antipolar o-ZrO2 (001) film (Pbca, freestanding, 2 cation layers thick), indexed with a = 10.1 Å, b = 5.3 Å, c = 5.1 Å, no adsorbates
functional: r2SCAN+rVV10
remark: not checked against measurements; the film left that phase as it relaxed, and what it became depends on the search
surface excess stress per side of the slab, parallel to the 5.26 Å cell axis (negative if compressive): 0.41 N/m
surface excess stress per side of the slab, at right angles to the 5.26 Å cell axis (negative if compressive): 1.08 N/m
magnitude of the excess shear stress per face along the 5.26 Å cell edge: 0.00 N/m